DFT results

[r²SCAN] Ti diffusion along the Mo(110)/Ta-terminated WC-type TaN(0001) coincidence interface, matched at 15:14 surface cells, rotated by 0.4°, TaN strained by 1.4% and -0.7% (remark: this method missed its lab check; an idealized interface): ΔE_sub of Ti relative to the most stable Ti state there = 0.00 eV, E(Ti_Mo + V_Mo pair) − E(most stable Ti state there) = 2.95 eV